[LDA] monoclinic titanium monoxide, (010) slab, 4.1 Å film: mean nearest-neighbor separation = 2.001 Å, distance between the top and bottom atomic planes of the slab = 2.443 Å, shortest nearest-neighbor distance = 1.991 Å
[MACE-MPA-0 (machine-learned potential)] Bh CoPt in P-6m2, #187, (11-20) slab, 6.7 Å film: surface formation energy = 2.01 J/m2